First-principles data

Er7In9O24 (R-3), U: 5, valence: 3 | r2SCAN+U, with Er³⁺ and U = 5 eV | r2SCAN+U band gap including 4f electrons: 2.58 eV